At the r2SCAN+SOC level, Ge replacing Al in LaYGaAl (F-43m) (1 out of 16) shows a D(E) averaged from about 0.4 eV below to about 0.4 eV above EF of 0.430 states/eV per atom. At the LDA+SOC level, Te substituting for Cd in CdO (Fm-3m) (25% Te) shows a D(E) averaged from about 0.4 eV below to about 0.4 eV above EF of 0.308 states/eV per atom. According to vdW-DF2, a neutral vacant Co site in Fe4Co4Ni5 (I4/m) (simulation box of 26 atoms) has a D(E) averaged from about 0.4 eV below to about 0.4 eV above EF of 1.030 states/eV per atom, an electron spin polarization in an energy window around EF of -54.00 %, a net spin magnetisation per cell of 38.19 Bohr magnetons and a largest local spin magnetic moment μ_spin of 2.686 Bohr magnetons. At the r²SCAN level, LaRuCoB2 (I-4m2) shows a D(E) averaged from about 0.4 eV below to about 0.4 eV above EF of 0.423 states/eV per atom. According to rMS-RPBEl, Sb replacing Sn (4-fold site) in MgIr2Sn2 (P2/c) (1 out of 12) has a D(E) averaged from about 0.4 eV below to about 0.4 eV above EF of 0.406 states/eV per atom. According to r²SCAN, Co3CuAl4 (P4/mmm) has a D(E) averaged from about 0.4 eV below to about 0.4 eV above EF of 0.379 states/eV per atom. At the MN15-L level, HfNb2Zr3GeSi2 (Amm2) shows a D(E) averaged from about 0.4 eV below to about 0.4 eV above EF of 0.470 states/eV per atom. At the DFT-LDA level, NbW2S3Te3 (Cm) shows a D(E) averaged from about 0.4 eV below to about 0.4 eV above EF of 0.349 states/eV per atom. At the GGA-PBEsol level, Sb replacing Fe in Fe2Al3Si (Fd-3m) (1 out of 8) (remark: doubtful: the average over energy may be far from the value at the Fermi level itself, and can even change the other way) shows a D(E) averaged from about 0.4 eV below to about 0.4 eV above EF of 0.482 states/eV per atom. According to HSE, I replacing Te in a sheet of Ga2S2Te (1 out of 12) has a D(E) averaged from about 0.4 eV below to about 0.4 eV above EF of 0.196 states/eV per atom. At the optB88-vdW level, Ge replacing Ti in CdI2-type titanium ditelluride (1 out of 9) shows a D(E) averaged from about 0.4 eV below to about 0.4 eV above EF of 0.513 states/eV per atom. At the r²SCAN level, a neutral vacant Zn site in LaPd4Zn (Cmmm) (simulation box of 36 atoms) shows a D(E) averaged from about 0.4 eV below to about 0.4 eV above EF of 0.374 states/eV per atom. At the r²SCAN level, Ag15In4Sn (P4/mmm) shows a D(E) averaged from about 0.4 eV below to about 0.4 eV above EF of 0.290 states/eV per atom. At the r2SCAN+rVV10 level, Nb14MoIn (P4/mmm) shows a D(E) averaged from about 0.4 eV below to about 0.4 eV above EF of 1.027 states/eV per atom. According to r²SCAN, Cr replacing Fe (site 4 of 4) in Fe4PtPd2Ni3 (P4mm) (Cr doping level: 25%) has a D(E) averaged from about 0.4 eV below to about 0.4 eV above EF of 0.804 states/eV per atom, an electron spin polarization in an energy window around EF of -20.00 %, a net spin magnetisation per cell of 13.63 Bohr magnetons and a largest local spin magnetic moment μ_spin of 3.205 Bohr magnetons. According to r²SCAN, Y replacing Rh in WRh3 (P63/mmc) (1 out of 18) has a D(E) averaged from about 0.4 eV below to about 0.4 eV above EF of 0.729 states/eV per atom. At the HSE level, a neutral vacant C site (site 2 of 2) in Ta5Nb3C2N2 (P3m1) (simulation box of 48 atoms) shows a D(E) averaged from about 0.4 eV below to about 0.4 eV above EF of 0.347 states/eV per atom. According to HISS, a neutral Mg-on-Ca antisite in BaCaMgZn (F-43m) (32-atom cell) has a D(E) averaged from about 0.4 eV below to about 0.4 eV above EF of 0.727 states/eV per atom. According to GGA-PBEsol, Au substituting for Ru in ScHfRuNi (F-43m) (1 in 8) has a D(E) averaged from about 0.4 eV below to about 0.4 eV above EF of 0.703 states/eV per atom. According to rVV10, In replacing vanadium in HfVS4 (P-3m1) (1 out of 6) has a D(E) averaged from about 0.4 eV below to about 0.4 eV above EF of 0.377 states/eV per atom, an electron spin polarization in an energy window around EF of 76.73 %, a net spin magnetisation per cell of 4.075 Bohr magnetons and a largest local spin magnetic moment μ_spin of 1.217 Bohr magnetons. According to GGA-PBEsol, SrAu2ZnGa (F222) has a D(E) averaged from about 0.4 eV below to about 0.4 eV above EF of 0.449 states/eV per atom. At the MS-PBEl level, Ga3Al3N5Sb (P3m1) shows a D(E) averaged from about 0.4 eV below to about 0.4 eV above EF of 0.097 states/eV per atom. At the r2SCAN+SOC level, a neutral vacant Al site (next to 3 N) in Al5N4As (Cm) (simulation box of 30 atoms) shows a D(E) averaged from about 0.4 eV below to about 0.4 eV above EF of 0.196 states/eV per atom. At the v2-sregTM level, Ti5Se4 (I4/m) shows a D(E) averaged from about 0.4 eV below to about 0.4 eV above EF of 0.773 states/eV per atom.